{"formula": "CSi3", "sg": "P-4m2, #115", "case": "+1.6% biaxial strain in the (001) plane", "xc": "vdW-DF3-opt2", "atomic volume [Å³/atom]": 15.1}
{"formula": "La4SnPb3O4", "sg": "I4mm", "xc": "MACE-MPA-0 (machine-learned potential)", "atomic volume [Å³/atom]": 23.9}
{"formula": "ordered Cd0.2Zn0.8S0.8Se0.2", "sg": "R3m, #160", "xc": "r2SCAN", "atomic volume [Å³/atom]": 21.2}
{"formula": "MgMnPt2", "sg": "Pmmm, #47", "xc": "SevenNet-0 (machine-learned potential)", "atomic volume [Å³/atom]": 15.8}
{"formula": "ordered MgIn1.5Ga0.5O4", "sg": "R-3m, #166", "case": "-2.4% biaxial strain in the (11-20) plane", "xc": "PBEsol", "atomic volume [Å³/atom]": 11.9}
{"formula": "BiHgSb", "sg": "P3m1, #156", "xc": "r2SCAN+rVV10", "atomic volume [Å³/atom]": 30.4}
{"formula": "Ag2NiSnTe4", "sg": "I-42m, #121", "xc": "PBEsol", "atomic volume [Å³/atom]": 29.3}
{"formula": "InPSn", "sg": "F-43m, #216", "xc": "PET-OMat-S (machine-learned potential)", "atomic volume [Å³/atom]": 28.4}